MgAl2GeO6 [C2/c]
functional: MACE-MPA-0 (machine-learned potential)
energy of formation: -2.65 eV/atom

Ag7Al [P4/mmm], substitutional zinc on the aluminum site, 1/4 substitution
functional: DFT (PBEsol)
remark: doubtful
density of states within about 0.4 eV of the Fermi level: 0.294 states/eV per atom

MnAg3Se4 [I-42m]
functional: r2SCAN+rVV10
remark: doubtful: it includes the strain energy of another functional's geometry
energy of formation: -0.18 eV/atom

Cd3HgTe4 [P-4m2], substitutional selenium on the tellurium site (next to 2 Cd and 2 Hg), with 6.25% selenium
functional: r2SCANh
remark: doubtful: differences from other cells or methods may come from unequal k-meshes, smearings or other settings
computed widest gap near the Fermi level: 1.088 eV
computed gap between filled and empty levels: 1.088 eV
measured: Cd0.75Hg0.25Te (alloy, F-43m): optical gap = 1.15 eV (film, electrodeposited as x = 0.72, annealed at 300 C with Hg loss, optical absorption)

SrZn2Ge2(100) slab [P4/nmm], film thickness 6.5 Å
functional: rev-vdW-DF2
remark: doubtful: it includes the strain energy of another functional's geometry
surface energy: 0.83 J/m2

Y2Pd6B(0001) slab [R-3m], film thickness 9.3 Å
functional: DFT (PBEsol)
surface energy: 1.43 J/m2

La2YRh4Sb3 [P-4m2], neutral antisite yttrium on the rhodium sublattice (site 2 of 3), 30-atom host supercell
functional: SG4
density of states within about 0.4 eV of the Fermi level: 0.619 states/eV per atom

Mg2Si [Fm-3m], (111) surface, 14.6 Å film
functional: DFT (r2SCAN)
electron affinity: 2.64 eV

Nb4NiP [P4/mcc]
functional: PET-OMat-S (machine-learned potential)
energy of formation: -0.45 eV/atom

Hf2Ni4ZnGa, thin (10-10)-oriented layer, about 10 Å thick, with palladium in place of the outermost nickel
functional: hybrid DFT (HSE06)
density of states within about 0.2 eV of the Fermi level: 0.405 states/eV per atom

AgBiF5 [C2/c], substitutional mercury on the silver site, 1/4 substitution
functional: DFT (r2SCAN)
density of states within about 0.4 eV of the Fermi level: 0.205 states/eV per atom

Ti3Al(100) slab [I4/mmm], film thickness 5.9 Å
functional: HSE12s
work function: 3.81 eV

IrCo2Cu2Al5 [C2/m]
functional: hybrid DFT (HSE06)
computed band gap: 0.00 eV

Sc2PTe2, sheet
functional: DFT (r2SCAN)
work function: 5.72 eV

HfZrVS6 [R3]
functional: rMS-RPBEl
net moment: 0.11 μB/atom

Nb2MoSe6 [P-1], neutral Nb interstitial, 36-atom cell
functional: DFT (r2SCAN)
density of states within about 0.4 eV of the Fermi level: 0.333 states/eV per atom

CsKC2 [Pnma]
functional: rev-vdW-DF2
remark: doubtful: it includes the strain energy of another functional's geometry
energy of formation: 0.27 eV/atom

Ti8ZnSb2(001) slab [C2/m], film thickness 12.7 Å
functional: hybrid DFT (HSE06)
remark: doubtful: it includes the strain energy of another functional's geometry
surface energy: 1.59 J/m2

ZrTiWSi2 [Cmmm]
functional: DFT (PBEsol)
bulk modulus: 186 GPa

V6AlGe [Pm-3], substitutional gallium on the germanium site, 1/4 substitution
functional: DFT (PBEsol)
substitution energy: 0.72 eV

FeCo4Si3 [Cmmm]
functional: DFT (LDA)
density of states within about 0.4 eV of the Fermi level: 0.764 states/eV per atom
spin polarisation near the Fermi level: -12.66 %
largest spin moment on one atom: 0.468 μB

Ca2AsH(100) slab [P4/nmm], film thickness 4.4 Å
functional: SCAN+rVV10
electron affinity: 1.53 eV

Ba4Rh2AuZn [P-6m2], neutral Zn vacancy, 32-atom cell
functional: HSE12s
density of states within about 0.4 eV of the Fermi level: 0.619 states/eV per atom

Sr2CaO3 [P-3m1]
functional: rigid-ion Morse (force field)
volume: 15.8 Å³/atom

Mn2IrN(11-20) slab [P-6m2], film thickness 9.2 Å
functional: MACE-MPA-0 (machine-learned potential)
surface energy: 2.39 J/m2

Bi2Sb4S4Te5, Ge substituting for Bi (next to 2 S and 4 Te) in a sheet, 1 in 4
functional: DFT (r2SCAN)
remark: doubtful
ionization energy: 5.20 eV

RuIrCu [P4/nmm]
functional: DFT (r2SCAN)
volume: 13.2 Å³/atom

Mg5Zn [P4/mmm], (110) surface, 8.9 Å film
functional: rev-vdW-DF2
density of states within about 0.2 eV of the Fermi level: 0.371 states/eV per atom

TiTaNbRu3(110) slab [P4mm], film thickness 8.6 Å
functional: HSE03
remark: doubtful
density of states within about 0.2 eV of the Fermi level: 0.719 states/eV per atom

ReO3(10-10) slab [P6/mmm], film thickness 12.3 Å
functional: hybrid DFT (HSE06)
density of states within about 0.2 eV of the Fermi level: 0.169 states/eV per atom

tetragonal WO3 [P4/ncc], substitutional titanium on the tungsten site, 1/8 substitution
functional: hybrid DFT (HSE06)
computed widest gap near the Fermi level: 1.224 eV
computed gap between filled and empty levels: 0.000 eV
measured: WO3 (P21/c): band gap = 2.8 eV (n-type)

SnMoPtSe6 [Cm]
functional: mBEEF
remark: doubtful: it includes the strain energy of another functional's geometry
energy of mixing from Sn2PtSe6 and Mo2PtSe6 in the C2/m structure: 148.3 meV/atom